DFT results

Within DD-r²SCANH with spin-orbit coupling, the lutetium hafnium oxide Lu2Hf4O11 (space group Cm) is found to have a smallest vertical gap relative to the band gap Eg, both from DD-r2SCANH of 0.00 eV.

CsFeSe2 (space group C2/c) was studied in r²SCAN+rVV10, where its atomic volume equals 31 Å^3/atom.